r²SCAN+rVV10 shifted to the HSE06 gap run on HgZnSe2 [Pnma] finished: theoretical offset of the absorption onset above the band gap = 0.04 eV, threshold energy for direct absorption of 10 per micrometer = 2.50 eV, direct absorption coefficient at 589 nm = 5.1 per μm, photovoltaic efficiency limit of a 0.5 μm film from direct optical transitions = 30.6 %
r²SCAN+rVV10 shifted to the HSE06 gap run on ZnPaBr6 [#12] finished: theoretical offset of the absorption onset above the band gap = 1.69 eV, threshold energy for direct absorption of 10 per micrometer = 5.30 eV, direct absorption coefficient at 589 nm = 0.00 per μm, photovoltaic efficiency limit of a 0.5 μm film from direct optical transitions = 1.3 %
r²SCAN shifted to the HSE06 gap run on LaNbRh2Sb2 [#31] finished: theoretical offset of the absorption onset above the band gap = 0.27 eV, threshold energy for direct absorption of 10 per micrometer = 1.72 eV, direct absorption coefficient at 589 nm = 38 per μm, photovoltaic efficiency limit of a 0.5 μm film from direct optical transitions = 24.4 %
r²SCAN shifted to the HSE06 gap run on Na2BiPuS4 [#10] finished: theoretical offset of the absorption onset above the band gap = 0.55 eV, threshold energy for direct absorption of 10 per micrometer = 3.82 eV, direct absorption coefficient at 589 nm = 0.00 per μm, photovoltaic efficiency limit of a 0.5 μm film from direct optical transitions = 7.3 %
r²SCAN shifted to the HSE06 gap run on Cu2FeGeS4 [I-42m] finished: theoretical offset of the absorption onset above the band gap = 0.39 eV, threshold energy for direct absorption of 10 per micrometer = 2.46 eV, direct absorption coefficient at 589 nm = 0.00 per μm, photovoltaic efficiency limit of a 0.5 μm film from direct optical transitions = 13.1 %
r²SCAN shifted to the HSE06 gap run on TlIn2IO8 [#65] finished: theoretical offset of the absorption onset above the band gap = 1.04 eV, threshold energy for direct absorption of 10 per micrometer = 3.62 eV, direct absorption coefficient at 589 nm = 0.010 per μm, photovoltaic efficiency limit of a 0.5 μm film from direct optical transitions = 5.6 %
r²SCAN+rVV10 shifted to the HSE06 gap run on CsTlAs [#12] finished: theoretical offset of the absorption onset above the band gap = 0.39 eV, threshold energy for direct absorption of 10 per micrometer = 0.99 eV, direct absorption coefficient at 589 nm = 19 per μm, photovoltaic efficiency limit of a 0.5 μm film from direct optical transitions = 7.4 %
r²SCAN+rVV10 shifted to the HSE06 gap run on Al2Se5 [I4/m] finished: theoretical offset of the absorption onset above the band gap = 0.17 eV, threshold energy for direct absorption of 10 per micrometer = 2.67 eV, direct absorption coefficient at 589 nm = 0.00 per μm, photovoltaic efficiency limit of a 0.5 μm film from direct optical transitions = 11.0 %
r²SCAN+rVV10 shifted to the HSE06 gap run on Cs2CaYbSb2 [#115] finished: theoretical offset of the absorption onset above the band gap = 0.21 eV, threshold energy for direct absorption of 10 per micrometer = 2.66 eV, direct absorption coefficient at 589 nm = 0.79 per μm, photovoltaic efficiency limit of a 0.5 μm film from direct optical transitions = 18.5 %
r²SCAN shifted to the HSE06 gap run on Ag2FeSnS4 [I-42m] finished: theoretical offset of the absorption onset above the band gap = 0.00 eV, threshold energy for direct absorption of 10 per micrometer = 2.21 eV, direct absorption coefficient at 589 nm = 7.7 per μm, photovoltaic efficiency limit of a 0.5 μm film from direct optical transitions = 28.3 %
r²SCAN shifted to the HSE06 gap+SOC run on Sr5Bi2Te2S6 [P-3m1] finished: theoretical offset of the absorption onset above the band gap = 0.03 eV, threshold energy for direct absorption of 10 per micrometer = 1.73 eV, direct absorption coefficient at 589 nm = 14 per μm, photovoltaic efficiency limit of a 0.5 μm film from direct optical transitions = 21.4 %
r²SCAN shifted to the HSE06 gap run on 6H-perovskite Ba3CaRu2O9 finished: theoretical offset of the absorption onset above the band gap = 0.08 eV, threshold energy for direct absorption of 10 per micrometer = 3.01 eV, direct absorption coefficient at 589 nm = 0.00 per μm, photovoltaic efficiency limit of a 0.5 μm film from direct optical transitions = 6.8 %
r²SCAN shifted to the HSE06 gap run on Cu2ScO4 [#15] finished: theoretical offset of the absorption onset above the band gap = 0.07 eV, threshold energy for direct absorption of 10 per micrometer = 2.04 eV, direct absorption coefficient at 589 nm = 22 per μm, photovoltaic efficiency limit of a 0.5 μm film from direct optical transitions = 19.5 %
r²SCAN shifted to the HSE06 gap run on Sr2CuRuO6 [#12] finished: theoretical offset of the absorption onset above the band gap = 0.07 eV, threshold energy for direct absorption of 10 per micrometer = 1.47 eV, direct absorption coefficient at 589 nm = 27 per μm, photovoltaic efficiency limit of a 0.5 μm film from direct optical transitions = 31.0 %
r²SCAN+U shifted to the HSE06 gap run on Ca4Mn4O11 [#4] finished: theoretical offset of the absorption onset above the band gap = 0.11 eV, threshold energy for direct absorption of 10 per micrometer = 2.88 eV, direct absorption coefficient at 589 nm = 0.00 per μm, photovoltaic efficiency limit of a 0.5 μm film from direct optical transitions = 10.8 %
r²SCAN shifted to the HSE06 gap run on TlPd2S3 [#166] finished: theoretical offset of the absorption onset above the band gap = 0.19 eV, threshold energy for direct absorption of 10 per micrometer = 1.98 eV, direct absorption coefficient at 589 nm = 34 per μm, photovoltaic efficiency limit of a 0.5 μm film from direct optical transitions = 24.5 %
r²SCAN shifted to the HSE06 gap run on YMgTiS4 [#74] finished: theoretical offset of the absorption onset above the band gap = 0.41 eV, threshold energy for direct absorption of 10 per micrometer = 2.19 eV, direct absorption coefficient at 589 nm = 0.00 per μm, photovoltaic efficiency limit of a 0.5 μm film from direct optical transitions = 13.6 %
r²SCAN+rVV10 shifted to the HSE06 gap run on BaCaZnAs2 [#36] finished: theoretical offset of the absorption onset above the band gap = 0.27 eV, threshold energy for direct absorption of 10 per micrometer = 2.34 eV, direct absorption coefficient at 589 nm = 7.0 per μm, photovoltaic efficiency limit of a 0.5 μm film from direct optical transitions = 23.3 %
r²SCAN shifted to the HSE06 gap+SOC run on ordered Hg0.5Zn0.5Te [#160] finished: theoretical offset of the absorption onset above the band gap = 0.00 eV, threshold energy for direct absorption of 10 per micrometer = 2.15 eV, direct absorption coefficient at 589 nm = 9.2 per μm, photovoltaic efficiency limit of a 0.5 μm film from direct optical transitions = 17.4 %
r²SCAN shifted to the HSE06 gap run on LiY2OsO6 [P21/c] finished: theoretical offset of the absorption onset above the band gap = 0.22 eV, threshold energy for direct absorption of 10 per micrometer = 2.92 eV, direct absorption coefficient at 589 nm = 0.00 per μm, photovoltaic efficiency limit of a 0.5 μm film from direct optical transitions = 8.3 %
r²SCAN+rVV10 shifted to the HSE06 gap run on AgAl3As2Te2 [#115] finished: theoretical offset of the absorption onset above the band gap = 0.49 eV, threshold energy for direct absorption of 10 per micrometer = 3.37 eV, direct absorption coefficient at 589 nm = 1.3 per μm, photovoltaic efficiency limit of a 0.5 μm film from direct optical transitions = 17.4 %
r²SCAN+rVV10 shifted to the HSE06 gap run on Rb5Se3 [I4/m] finished: theoretical offset of the absorption onset above the band gap = 1.71 eV, threshold energy for direct absorption of 10 per micrometer = 4.43 eV, direct absorption coefficient at 589 nm = 0.64 per μm, photovoltaic efficiency limit of a 0.5 μm film from direct optical transitions = 10.7 %
r²SCAN+rVV10 shifted to the HSE06 gap run on Sr2ZnSbAs [Cmc21] finished: theoretical offset of the absorption onset above the band gap = 1.13 eV, threshold energy for direct absorption of 10 per micrometer = 2.15 eV, direct absorption coefficient at 589 nm = 9.4 per μm, photovoltaic efficiency limit of a 0.5 μm film from direct optical transitions = 7.5 %
r²SCAN+rVV10 shifted to the HSE06 gap run on Tl5PS4Cl2 [#38] finished: theoretical offset of the absorption onset above the band gap = 0.49 eV, threshold energy for direct absorption of 10 per micrometer = 3.16 eV, direct absorption coefficient at 589 nm = 0.00 per μm, photovoltaic efficiency limit of a 0.5 μm film from direct optical transitions = 12.2 %